[optB86b-vdW] a bilayer of boron phosphide on WSSe (S-W-Se from the bottom) in AbA Ba stacking, sites lettered from the bottom, anions in capitals, strained to a common lattice (remark: not checked against measurements; sensitive to the choice of valence shells): vertical separation between the closest atomic planes of neighboring layers = 3.546 angstrom
[DFT-HSE06] N on O's site with added H near the interface of amorphous Al2O3 on amorphous In3GaZn2O8, 0.1 Å into the amorphous In3GaZn2O8 from interface 1 (remark: one site in one model; includes a wider rearrangement of the stack; its depth differs with its charge; not checked against measurements): H binding energy at fixed charge state q = +2 (free-atom reference, positive = bound) = 3.47 eV
[rev-vdW-DF2] CH3CO adsorbed on Ni-terminated δ-Ni2Si(100) (axes b < a < c) precovered with 15.3 Si per nm², 1.05 nm² cell (remark: the surface itself rearranges): net charge of the adsorbed species by Bader analysis = -1.94 e, change in work function due to adsorption = -0.04 eV, maximum harmonic vibrational wavenumber of the adsorbate = 3001 cm-1
[RPBE//rev-vdW-DF2] ScI3_ad on the Al3Sc(111) facet terminated by both Al and Sc and already bearing H adatoms at an areal density of 10.3 nm⁻², supercell area of 1.16 nm² (remark: the same calculation in rev-vdW-DF2 missed its lab check on clean surfaces): adsorption energy, with more negative values meaning stronger binding = -1.42 eV, change in E_ads with respect to the pristine surface (positive = less strongly bound) = 0.79 eV
[DFT-HSE06] 3C-SiC, Co_Si defect, 3C polytype, charge -2, spin 3/2, about Td symmetry, nucleus: C with 3 Si at 1.82 Å and 1 Co at 2.02 Å, 2.02 Å from the atom with the most spin, mean of 4 alike: ¹³C hyperfine tensor eigenvalue with the smallest absolute value = 2.33 MHz, middle principal component of the carbon-13 HFC tensor (ordered by magnitude) = -3.44 MHz, ¹³C hyperfine tensor eigenvalue with the largest absolute value = -3.44 MHz, core-polarization contribution to the ¹³C isotropic hyperfine coupling constant = -1.23 MHz
[DFT-r2SCAN] amorphous indium-zinc oxide (1:3 In:Zn), In atom (bonded to 5 O; to 6 O without the defect; 2.45 Å from the defect) at an O vacancy (charge +2; the missing O was bonded to 2 In and 2 Zn; nearest metals Zn at 2.3 Å, Zn at 2.4 Å, In at 2.5 Å, In at 2.6 Å and Zn at 2.9 Å) (remark: such values missed their lab check, which had only other elements; a learned potential made the glass): ¹¹⁵In quadrupolar coupling constant C_Q = -214 MHz, asymmetry ηQ of the quadrupole coupling tensor = 0.85
[DFT-PBEsol] Si at the Σ19 (116)[1-10] STGB in bcc W, one solute per 0.62 nm² of boundary area (remark: the same calculation in r2SCAN missed its lab check): E_seg at the most favorable segregation site, relative to a substitutional site in bulk W (negative if bound) = -2.07 eV
[TASK] Si vacancy near the SiO2/Si(111) interface, 0.7 Å from interface 2 into the Si, bonds to 1 O and 3 Si (remark: one site in one model; one charge is only metastable; not converged with the cell's size; the same calculation in HSE06 missed its lab check): energy of the +1/0 charge transition level above the valence-band maximum of silicon = -0.33 eV
[r2SCAN+rVV10] a-SiO2 surface at a coverage of 4.1 OH/nm², gain peak (mostly the antisymmetric C-H stretch of CH2 bonded to two C) in the infrared difference spectrum (after less before, reacting groups only, field normal to the surface, 20 cm-1 line width) of the step O-H* + SiMe3(NC4H8) → O-SiMe2(NC4H8)* + CH4, 1.5 nm² surface cell (remark: such values missed their lab check in r2SCAN+rVV10; one small patch, and a learned potential made the glass; the product may have lower forms): ω_harm = 3104 cm-1
[LC-ωPBE-D3(BJ)/SMD//B3LYP-D4] the aqueous cleavage of the Si-N bond of SiF2-NH in the ring SiF2NH(SiH2NH)3 (a cluster model of silicon nitride) by HF with H3O⁺, 3 further explicit waters, etchant at 1 mol/L, its parts already together, associative path (remark: this method missed its lab check; the change with temperature is unreliable; another path, with a much lower barrier, may be taken instead; ωB97M-V's Si-N barriers are far below those from measured etch rates): log10 of the Eyring rate constant per bond (s⁻¹) at 80 °C and 1 M preassociated etchant = 6.2
[r2SCAN+rVV10 on rev-vdW-DF2 geometries] hydroxylated m-HfO2(-111), 2.3 terminal OH nm⁻² and 2.3 bridging OH nm⁻², ordered monolayer of the silanetriol C18H40O3Si (O-H* + R-Si(OH)3 → O-Si(OH)2R* + H2O, R = octadecyl) (remark: not checked against measurements; the silanes aren't cross-linked; a small difference, which magnifies errors; at one density or more, protons moved, so the layer isn't quite the equation's product; at one density or more, includes a rearrangement of the surface): incremental reaction energy per added molecule (2.29 → 4.58 nm⁻², negative if exothermic) = -1.9 eV
[RPBE on r2SCAN geometries] cubic NiSi2 (No. 225), Ta_i defect (remark: not checked against measurements): solution energy of Ta relative to bulk Ta = 0.38 eV
[DFT-r2SCAN] an extra Rh atom in amorphous Zr2Al2O7, mean over cells' lowest sites (remark: not checked against measurements; a learned potential made the glass): charge-state transition level (+2/+3) referenced to the VBM = 1.34 eV, charge-state transition level (+1/+2) referenced to the VBM = 1.73 eV, charge-state transition level (-1/+1) referenced to the VBM = 2.91 eV
[RPBE on r2SCAN geometries] hexagonal TaN (No. 189), migration of the Si interstitial (remark: not checked against measurements; a lower path may be missing): Em along [001] = 3.27 eV, upper bound on the 3D migration barrier = 3.46 eV, Em for the direct interstitial mechanism, solute never residing on a host site = 1.00 eV
[DFT-HSE06] amorphous indium silicon oxide (In:Si = 5:1 in atomic ratio) with interstitial hydrogen, mean over 6 sites with 2 In in the first shell, EF at the CBM, with respect to ½H2 (remark: a learned potential made the glass; not checked against measurements): formation energy E_form at net charge -1, using only hydride-type structures at net charge -1 = 1.14 eV
[DFT-r2SCAN] amorphous In-Ga oxide (In:Ga = 1:1), O atom (bonded to 3 Ga; 3.28 Å from the defect) at interstitial H (charge -1; as a hydroxyl; nearest metals Ga at 2.4 Å, In at 2.5 Å, In at 2.6 Å, Ga at 3.1 Å and In at 3.2 Å) (remark: such values missed their lab check; a learned potential made the glass; metals trap two of the electrons, and in HSE06 such forms are almost never as stable as charge +1; includes a lasting rearrangement of the glass): ¹⁷O quadrupolar coupling constant C_Q = 4.90 MHz, asymmetry ηQ of the quadrupole coupling tensor = 0.26
[DFT-r2SCAN] amorphous La2O3 with one added In atom, for q = +3, averaged over cells with only the lowest-energy site of each counted (remark: this method missed its lab check; a learned potential made the glass): nearest-neighbour distance from In = 2.09 angstrom
[transition-state theory on RPBE with rev-vdW-DF2's prefactor] single phosphorus adatom on bare TiN(111) ending in Ti (remark: the same calculation in r2SCAN+rVV10 missed its lab check on barriers; the program warned about an electronic state; the slab's magnetism may be an artefact): site-to-site jump frequency per path along the easiest direction at 25 °C = 2e+09 s⁻¹, site-to-site jump frequency per path along the easiest direction at 100 °C = 1e+10 s⁻¹, site-to-site jump frequency per path along the easiest direction at 250 °C = 6.7e+10 s⁻¹, site-to-site jump frequency per path along the easiest direction at 400 °C = 1.9e+11 s⁻¹
[LAK on r2SCAN geometries] amorphous indium-gallium oxide (3:1 In:Ga), O atom (bonded to 4 In; 3.51 Å from the defect) at an O vacancy with one H 3.7 Å away (charge -1; as H on metal; the missing O was bonded to 2 In and 1 Ga; the metals nearest to the vacant site are In at 2.0 Å, In at 2.0 Å, In at 3.4 Å, In at 3.4 Å and In at 3.5 Å) (remark: such values missed their lab check; a learned potential made the glass; metals trap two of the electrons, and in HSE06 such forms are almost never as stable as charge +1): ¹⁷O quadrupolar coupling constant C_Q = 1.12 MHz
[RPBE on r2SCAN+rVV10 geometries] lone lead atom on a free-standing one-layer 1T-PtSe2 membrane with one missing Se atom in the top face (remark: not checked against measurements; may not be converged; assumes that the spin changes freely): top-to-bottom penetration barrier (Eb) from the as-landed adsorbed state = 2.53 eV, Ea for penetration of the sheet from below, from the landing site = 1.84 eV
[HISS] Si dangling bond backed by C_2O in the interface region of SiO2 on the 3C-SiC(001) substrate, 0.8 Å into the 3C-SiC from interface 1, total charge 0, reaction: Si• + H2O → Si-OH + H (remark: one path at one site in one model; the bonds that change differ from those named; a higher saddle may be missing; the products have a lower arrangement; not checked against measurements): reverse activation energy = 0.95 eV
[r2SCAN+rVV10 with HSE06 band edges] orthorhombic MoO3, Se_O defect, substituting at Wyckoff site 4c with 1 Mo around it at a mean 1.67 Å, best-case growth environment for doping, Se at 0 eV and O at -1.59 eV versus their elemental reservoirs (remark: not checked against measurements): charge-state +4 formation energy (EF at the VB maximum) = -5.59 eV, charge-state +3 formation energy (EF at the VB maximum) = -3.92 eV, charge-state +2 formation energy (EF at the VB maximum) = -2.33 eV, charge-state +1 formation energy (EF at the VB maximum) = -0.19 eV, formation energy with the Fermi level at midgap = 0.91 eV
[DFT-HSE06] zircon (ZrSiO4), V_Si–V_O center, charge -3, spin 1/2, about Cs symmetry, nucleus: Si with 4 O at 1.62 Å, 3.65 Å from the atom with the most spin: site spin magnetisation (Voronoi-cell integration) = 0.005 electrons, integrated s spin density inside the atomic PAW sphere = 0.002 electrons, p-projected spin magnetization within the atom's PAW sphere = 0.002 electrons
[DFT-PBEsol] diamond-cubic Ge (Fd-3m), As on Ge's site next to S on Ge's site, at the measured lattice, charge +1, C3v symmetry: average distance between the defect S and its 3 neighbouring Ge atoms in a supercell of 64 lattice sites sampled at a single k-point = 2.391 angstrom